Computed values

Within DFT (PBEsol), AlB3N4 in P-4m2 (remark: without LO-TO splitting) is found to have a maximum zone-center phonon frequency (no LO-TO splitting) of 1160 cm⁻¹. Within r2SCAN meta-GGA, NbTe in P6$_{3}$/mmc, hexagonal (remark: without LO-TO splitting) is found to have a maximum zone-center phonon frequency (no LO-TO splitting) of 194 cm⁻¹. β1-Cu$_{3}$Al (-0.75% uniaxial deformation along [111]) was studied in PET-OMat-S (machine-learned potential) (remark: without LO-TO splitting), where its maximum zone-center phonon frequency (no LO-TO splitting) equals 295 cm⁻¹. Zr$_{2}$As in I4/mmm, tetragonal (pressure: 8 GPa) was studied in SOGGA11 (remark: without LO-TO splitting), where its maximum zone-center phonon frequency (no LO-TO splitting) equals 277 cm⁻¹. chalcopyrite-type CuPN$_{2}$ was studied in GAM (remark: without LO-TO splitting), where its maximum zone-center phonon frequency (no LO-TO splitting) equals 1039 cm⁻¹. Within DFT (PBEsol), HfRhSi2 in Pmn21 (remark: without LO-TO splitting) is found to have a maximum zone-center phonon frequency (no LO-TO splitting) of 409 cm⁻¹. Mg$_{7}$Sn in Fm$\bar{3}$m, cubic was studied in SOGGA (remark: without LO-TO splitting), where its maximum zone-center phonon frequency (no LO-TO splitting) equals 258 cm⁻¹. Ta$_{2}$CrIr in P4/mmm, tetragonal was studied in HSE06 hybrid DFT (remark: without LO-TO splitting), where its maximum zone-center phonon frequency (no LO-TO splitting) equals 298 cm⁻¹. Within HSE06 hybrid DFT, SrPd$_{2}$In in P6$_{3}$/mmc, hexagonal (+1% strain along the [11$\bar{2}$0] axis, no transverse cell relaxation) (remark: without LO-TO splitting) is found to have a maximum zone-center phonon frequency (no LO-TO splitting) of 174 cm⁻¹. Ca$_{3}$S$_{2}$Te in P$\bar{3}$m1, trigonal ((0001) biaxial strain, ε = -2.25%) was studied in PET-OMat-S (machine-learned potential) (remark: without LO-TO splitting), where its maximum zone-center phonon frequency (no LO-TO splitting) equals 299 cm⁻¹. Within r2SCAN meta-GGA, YScIn2N4 in P4/mmm (remark: without LO-TO splitting) is found to have a maximum zone-center phonon frequency (no LO-TO splitting) of 513 cm⁻¹. Cd₄SSeTe₂ in No. 111 was studied in DFT (PBEsol) (remark: without LO-TO splitting), where its maximum zone-center phonon frequency (no LO-TO splitting) equals 242 cm⁻¹.